{"formula": "H interstitial near the SiO2–Ge(001) interface", "case": "bonded to 2 Ge (charge +1) or 1 Ge (charge -1), 4.2 Å into Ge from interface 2", "xc": "HSE06", "remark": "one site in one model; its depth differs with its charge; this method missed its lab check", "trap energy ET − EV for the +1/0 transition, referenced to the Ge valence band [eV]": 0.40, "Ec − E(+1/0), Ge [eV]": 0.26, "trap energy ET − EV for the +1/0 transition, with respect to the a-SiO2 valence band [eV]": 4.16, "CTL (+1/0) depth below the a-SiO2 CBM [eV]": 3.32, "trap energy ET − EV for the 0/-1 transition, referenced to the Ge valence band [eV]": 0.41, "Ec − E(0/-1), Ge [eV]": 0.26}
{"formula": "oxygen vacancy near the interface of germanium (001) with Al2O3", "case": "6.0 Å into amorphous Al2O3 from interface 2, the lower (001) face of Ge against Al2O3, site bonded to 3 Al", "xc": "HSE06", "remark": "one site in one model; one charge is only metastable; includes a wider rearrangement of the stack; not converged with the cell's size; a lower structure may be missing; this method missed its lab check", "trap energy ET − EV for the +2/+1 transition, referenced to the Ge valence band [eV]": 0.93, "Ec − E(+2/+1), Ge [eV]": -0.27, "trap energy ET − EV for the +2/+1 transition, with respect to the a-Al2O3 valence band [eV]": 3.20, "CTL (+2/+1) depth below the a-Al2O3 CBM [eV]": 2.24}
{"formula": "N-for-Ge substitution near the GeO2/Ge(001) interface", "case": "d_int = 4.0 Å (in Ge, from interface #1)", "xc": "HSE06", "remark": "one site in one model; this method missed its lab check", "trap energy ET − EV for the 0/-1 transition, referenced to the Ge valence band [eV]": 0.03}
{"formula": "V_Ge near the HfO2/Ge(001) interface", "case": "in Ge, 7.5 Å from interface 1 (upper Ge(001) face in contact with HfO2), site coordinated by 4 Ge", "xc": "HSE06", "remark": "one site in one model; a nearby site is lower; a lower state of another sort isn't counted; not converged with the cell's size; this method missed its lab check", "trap energy ET − EV for the 0/-1 transition, referenced to the Ge valence band [eV]": 0.20, "Ec − E(0/-1), Ge [eV]": 0.47, "trap energy ET − EV for the 0/-1 transition, with respect to the a-HfO2 valence band [eV]": 1.99, "CTL (0/-1) depth below the a-HfO2 CBM [eV]": 3.56}
{"formula": "interstitial H near the interface of pseudomorphic Ge on Si(001)", "case": "6.8 Å into the Si from interface 1, bonded to 2 Si at charge +1, bonded to 1 Si at charge -1", "xc": "HSE06", "remark": "one site in one model; one charge is only metastable; this method missed its lab check", "trap energy ET − EV for the +1/0 transition, referenced to the Ge valence band [eV]": -0.03, "Ec − E(+1/0), Ge [eV]": 0.48, "trap energy ET − EV for the +1/0 transition, referenced to the Si valence band [eV]": 0.93, "Ec − E(+1/0), Si [eV]": 0.19, "trap energy ET − EV for the +1/-1 transition, referenced to the Ge valence band [eV]": -0.19, "Ec − E(+1/-1), Ge [eV]": 0.64}